DFT results

Task: estimate the r2SCAN meta-GGA result for Pb at the Sn position in TaNbSn4 in I4/mcm, tetragonal (substitution level 1/16).
Answer: ΔE_sub 0.42 eV

Task: estimate the DFT-LDA result for Si at the As position (site 3 of 8) in In5Al3As8 in R3m, rhombohedral (substitution level 1/24) (remark: doubtful: it includes the strain energy of another functional's geometry).
Answer: ΔE_sub 1.74 eV

Task: estimate the rVV10 result for Br at the Se position (site 2 of 6) in HfZr3Se6Te2 in P3m1, trigonal (substitution level 1/18).
Answer: ΔE_sub -0.16 eV

Q: What does SOGGA11 give for Zr at the Ti position in BeTi in Pm-3m, cubic (substitution level 1/32)?
A: The ΔE_sub is 0.23 eV.

Task: estimate the r2SCAN meta-GGA result for Te at the S position (site 1 of 3) in Cu2ZnSnS4 in Pmn21, orthorhombic (substitution level 1/16).
Answer: ΔE_sub 1.05 eV

Q: What does MS-PBEl give for Fe substituting for Co in Ti4Co in I4/m (1 in 5) (remark: doubtful: it includes the strain energy of another functional's geometry)?
A: The ΔE_sub is 0.10 eV.

Task: estimate the BEEF-vdW result for Br substituting for Se (6-fold site) in Nb6SnSe8 in P-3 (1 in 16) (remark: doubtful: it includes the strain energy of another functional's geometry).
Answer: ΔE_sub 1.14 eV

Task: estimate the vdW-DF-cx result for Na at the Mg position in Mg2Pb5Se7 in P-1, triclinic (substitution level 1/4) (remark: doubtful: it includes the strain energy of another functional's geometry).
Answer: ΔE_sub 0.72 eV

Task: estimate the OFR2 result for S at the O position (next to 2 Ta) in NaBa3Ta2O9 in P-3m1, trigonal (substitution level 1/18) (remark: doubtful: it includes the strain energy of another functional's geometry).
Answer: ΔE_sub 2.62 eV

Q: What does r2SCAN meta-GGA give for Nb at the Si position in beta-MoSi2 (substitution level 1/18)?
A: The ΔE_sub is 2.24 eV.

Task: estimate the HSE06 hybrid DFT result for W at the Cr position in La2CrAl3 in P63/mmc, hexagonal (substitution level 1/6) (remark: doubtful: it includes the strain energy of another functional's geometry).
Answer: ΔE_sub 1.09 eV

Task: estimate the vdW-DF2 result for Si at the S position in 2H-TaS2 in P63/mmc, hexagonal (substitution level 1/16) (remark: doubtful: it includes the strain energy of another functional's geometry).
Answer: ΔE_sub 3.77 eV